1. AlCuRu2 (Fm-3m, No. 225): hybrid DFT (HSE06) theoretical energy gap 0.00 eV
2. Al2In3P2Sb3 (R3m, No. 160), +3% [1-100] uniaxial strain: HSEsol theoretical energy gap 0.00 eV
3. RuW2Ta3 (P3m1, No. 156): DFT (r2SCAN) theoretical energy gap 0.00 eV
4. VYS4 (P-1, No. 2), at 2 gigapascals: DD-RSH-CAM theoretical energy gap 2.70 eV
5. MgPb4Se4Te (Imm2, No. 44), lattice parameters set to Hg4MgSe4Te values: DFT (LDA) theoretical energy gap 0.00 eV
6. Pt2CsFr3H4 (Amm2, No. 38), biaxially strained by +3% in the (100) plane, cell otherwise fixed: HISS theoretical energy gap 2.21 eV
7. Ca2HfZrSbP3 (Pm), -1% biaxial strain in the (001) plane: r2SCAN+SOC theoretical energy gap 0.00 eV
8. Hg2CdMgSe4 (I-42m, No. 121), +1.6% [100] uniaxial strain: DFT (PBEsol) theoretical energy gap 0.15 eV